Simulation summary

## Li$_6$Nb$_2$O$_7$ [P-1, #2]
DFT (r2SCAN) results
average atomic basin volume of lithium from Bader analysis: 3.1 Å³
average atomic basin volume of niobium from Bader analysis: 10.1 Å³
average atomic basin volume of oxygen from Bader analysis: 15.4 Å³

## Ca$_3$Ir$_2$Zn$_3$ [Cmcm, #63]
DFT (r2SCAN) results
average atomic basin volume of calcium from Bader analysis: 14.7 Å³
average atomic basin volume of iridium from Bader analysis: 31.1 Å³
average atomic basin volume of zinc from Bader analysis: 21.3 Å³

## Cs3La3US8 [R-3m]
r²SCAN+rVV10 results
average atomic basin volume of cesium from Bader analysis: 38.1 Å³
average atomic basin volume of lanthanum from Bader analysis: 21.7 Å³
average atomic basin volume of uranium from Bader analysis: 20.0 Å³
average atomic basin volume of sulfur from Bader analysis: 35.0 Å³

## YRh$_2$Ga$_5$ [Immm, #71]
DFT (r2SCAN) results
average atomic basin volume of yttrium from Bader analysis: 16.8 Å³
average atomic basin volume of rhodium from Bader analysis: 20.8 Å³
average atomic basin volume of gallium from Bader analysis: 16.0 Å³

## BiSnSe [R3m, #160]
r²SCAN+rVV10 results
average atomic basin volume of bismuth from Bader analysis: 34.5 Å³
average atomic basin volume of tin from Bader analysis: 27.0 Å³
average atomic basin volume of selenium from Bader analysis: 31.8 Å³

## La$_4$Pd$_3$Ge [Pmm2, #25]
DFT (r2SCAN) results
average atomic basin volume of lanthanum from Bader analysis: 23.9 Å³
average atomic basin volume of palladium from Bader analysis: 28.2 Å³
average atomic basin volume of germanium from Bader analysis: 29.0 Å³

## LiNiPdF6 [P42nm]
r²SCAN+U results
average atomic basin volume of lithium from Bader analysis: 3.0 Å³
average atomic basin volume of nickel from Bader analysis: 8.7 Å³
average atomic basin volume of palladium from Bader analysis: 12.3 Å³
average atomic basin volume of fluorine from Bader analysis: 12.9 Å³

## CsTlPbBr$_6$ [P312, #149]
r²SCAN+rVV10 results
average atomic basin volume of cesium from Bader analysis: 40.6 Å³
average atomic basin volume of thallium from Bader analysis: 19.7 Å³
average atomic basin volume of lead from Bader analysis: 25.8 Å³
average atomic basin volume of bromine from Bader analysis: 42.5 Å³

## ThZn$_4$ [I4/mmm, #139]
DFT (r2SCAN) results
average atomic basin volume of thorium from Bader analysis: 24.1 Å³
average atomic basin volume of zinc from Bader analysis: 17.1 Å³

## NbOI$_3$ [C2, #5]
r²SCAN+rVV10 results
average atomic basin volume of niobium from Bader analysis: 12.5 Å³
average atomic basin volume of oxygen from Bader analysis: 14.9 Å³
average atomic basin volume of iodine from Bader analysis: 43.0 Å³

## La$_3$Cu$_4$Si$_4$ [Immm, #71]
DFT (r2SCAN) results
average atomic basin volume of lanthanum from Bader analysis: 21.8 Å³
average atomic basin volume of copper from Bader analysis: 16.3 Å³
average atomic basin volume of silicon from Bader analysis: 20.7 Å³

## TlLaP$_2$S$_6$ [P2$_1$/c, #14]
r²SCAN+rVV10 results
average atomic basin volume of thallium from Bader analysis: 29.7 Å³
average atomic basin volume of lanthanum from Bader analysis: 20.9 Å³
average atomic basin volume of phosphorus from Bader analysis: 10.6 Å³
average atomic basin volume of sulfur from Bader analysis: 28.1 Å³

## Y4GePSe2 [P2/m]
DFT (r2SCAN) results
average atomic basin volume of yttrium from Bader analysis: 15.8 Å³
average atomic basin volume of germanium from Bader analysis: 33.6 Å³
average atomic basin volume of phosphorus from Bader analysis: 31.6 Å³
average atomic basin volume of selenium from Bader analysis: 32.8 Å³

## C$_4$H$_{10}$ClNO$_3$ [P2$_1$, #4]
r²SCAN+rVV10 results
average atomic basin volume of carbon from Bader analysis: 7.1 Å³
average atomic basin volume of hydrogen from Bader analysis: 4.9 Å³
average atomic basin volume of oxygen from Bader analysis: 16.7 Å³
average atomic basin volume of nitrogen from Bader analysis: 13.0 Å³
average atomic basin volume of chlorine from Bader analysis: 36.2 Å³

## SrCeInBr$_6$ [P-31c, #163]
r²SCAN+U results
average atomic basin volume of strontium from Bader analysis: 19.9 Å³
average atomic basin volume of cerium from Bader analysis: 21.2 Å³
average atomic basin volume of indium from Bader analysis: 33.9 Å³
average atomic basin volume of bromine from Bader analysis: 45.2 Å³

## Y$_2$RhPd$_3$Ge$_4$ [P-4m2, #115]
DFT (r2SCAN) results
average atomic basin volume of yttrium from Bader analysis: 15.8 Å³
average atomic basin volume of rhodium from Bader analysis: 19.3 Å³
average atomic basin volume of palladium from Bader analysis: 20.2 Å³
average atomic basin volume of germanium from Bader analysis: 17.2 Å³

## Rb$_2$KCeF$_6$ [P2$_1$/c, #14]
r²SCAN+U results
average atomic basin volume of rubidium from Bader analysis: 27.4 Å³
average atomic basin volume of potassium from Bader analysis: 19.6 Å³
average atomic basin volume of cerium from Bader analysis: 18.3 Å³
average atomic basin volume of fluorine from Bader analysis: 19.1 Å³

## Ba$_2$SrRhO$_6$ [Fm-3m, #225]
DFT (r2SCAN) results
average atomic basin volume of barium from Bader analysis: 24.2 Å³
average atomic basin volume of strontium from Bader analysis: 14.6 Å³
average atomic basin volume of rhodium from Bader analysis: 9.3 Å³
average atomic basin volume of oxygen from Bader analysis: 14.0 Å³

## Ag$_5$TeS$_6$ [C2/m, #12]
DFT (r2SCAN) results
average atomic basin volume of silver from Bader analysis: 17.4 Å³
average atomic basin volume of tellurium from Bader analysis: 18.8 Å³
average atomic basin volume of sulfur from Bader analysis: 21.1 Å³

## CaY2Ga6 [P6/mmm]
DFT (r2SCAN) results
average atomic basin volume of calcium from Bader analysis: 14.3 Å³
average atomic basin volume of yttrium from Bader analysis: 17.3 Å³
average atomic basin volume of gallium from Bader analysis: 23.9 Å³

## Y2Ni5Cu5 [Pmmm]
DFT (r2SCAN) results
average atomic basin volume of yttrium from Bader analysis: 14.6 Å³
average atomic basin volume of nickel from Bader analysis: 14.0 Å³
average atomic basin volume of copper from Bader analysis: 13.2 Å³

## C$_{12}$H$_{13}$CdI$_2$N$_5$ [P-1, #2]
r²SCAN+rVV10 results
average atomic basin volume of cadmium from Bader analysis: 20.4 Å³
average atomic basin volume of carbon from Bader analysis: 10.1 Å³
average atomic basin volume of nitrogen from Bader analysis: 12.3 Å³
average atomic basin volume of hydrogen from Bader analysis: 6.7 Å³
average atomic basin volume of iodine from Bader analysis: 53.6 Å³

## Ni5Pt [P-62m]
DFT (r2SCAN) results
average atomic basin volume of nickel from Bader analysis: 10.5 Å³
average atomic basin volume of platinum from Bader analysis: 16.4 Å³

## Hf$_2$ZnGe$_4$ [Cmcm, #63]
DFT (r2SCAN) results
average atomic basin volume of hafnium from Bader analysis: 14.3 Å³
average atomic basin volume of zinc from Bader analysis: 13.8 Å³
average atomic basin volume of germanium from Bader analysis: 19.6 Å³